Computed values

PdNi2 (Immm), +1.5% axial strain in the [001] direction; PBE; maximum distance from Pd to its first-shell neighbors: 2.652 angstrom
PdAg5Sn2 (Pmm2), (100) plane strained biaxially by +3%; PBE; maximum distance from Pd to its first-shell neighbors: 3.125 angstrom; out-of-plane strain normal to (100): -2.590 %